| crystal | system | functional | remark | result |
|---|---|---|---|---|
| clean (001)-oriented monoclinic HfO₂ surface | O atom (bonded to C; 3.0 Å above the adsorbate-free surface's top heavy atom; one of 3 alike) of intact adsorbed Mo(CO)6, coverage 0.95 × 10¹⁴ cm⁻² | r²SCAN ΔSCF on r²SCAN+rVV10 geometries | its lab check passed, but had no case like this; the surface is metastable, as it has a lower form; a bond of the surface opens | O 1s binding energy (referenced to the vacuum level of the adsorbate-free surface, calibrated to one measured line) 538.39 eV; O 1s binding energy shift relative to the substrate peak 2.34 eV; initial-state contribution to the O 1s core-level shift relative to the substrate peak 1.67 eV; relaxation contribution to the O 1s chemical shift with respect to the substrate peak 0.67 eV |
| α-cristobalite SiO2(101) with 4.9 single silanols per nm² | O atom (in CoHO2; bonded to H and O) of the adsorbed product of the step O-Co(C5H5)* + H2O2 → O-Co(OOH)* + CpH (earlier: CoCp2 binds at O-H and loses Cp as CpH), coverage 0.61 per nm² | r²SCAN ΔSCF on r²SCAN+rVV10 geometries | its lab check passed, but had no case like this; the product may have lower forms | O 1s binding energy (referenced to the vacuum level of the adsorbate-free surface, calibrated to one measured line) 538.37 eV; O 1s binding energy shift relative to the substrate peak 0.40 eV; initial-state contribution to the O 1s core-level shift relative to the substrate peak 0.86 eV; relaxation contribution to the O 1s chemical shift with respect to the substrate peak -0.46 eV |
| bare wurtzite ZnO(10-10) | surface O atom (bonded to 4 Zn; 0.2 Å below the adsorbate-free surface's top heavy atom) beside reacted SiH2I2 (split into H2ISi (on O and Zn) and I (on Zn)), coverage 0.75 per nm² | HSE06 ΔSCF on r²SCAN+rVV10 geometries | its lab check passed, but had no case like this; other products may be lower | O 1s binding energy (referenced to the vacuum level of the adsorbate-free surface, calibrated to one measured line) 534.84 eV; O 1s binding energy shift relative to the substrate peak -0.53 eV |
| clean (1̄11)-oriented monoclinic ZrO₂ surface | surface O atom (bonded to H and 2 Zr; donating an H bond to S; 0.1 Å above the adsorbate-free surface's top heavy atom) beside reacted MeSH (split into CH3S (on Zr) and H (on O)), coverage 0.75 × 10¹⁴ cm⁻² | r²SCAN ΔSCF on r²SCAN+rVV10 geometries | its lab check passed, but had no case like this; other products may be lower | O 1s binding energy (referenced to the vacuum level of the adsorbate-free surface, calibrated to one measured line) 536.49 eV; O 1s binding energy shift relative to the substrate peak 1.34 eV; initial-state contribution to the O 1s core-level shift relative to the substrate peak 0.35 eV; relaxation contribution to the O 1s chemical shift with respect to the substrate peak 0.99 eV |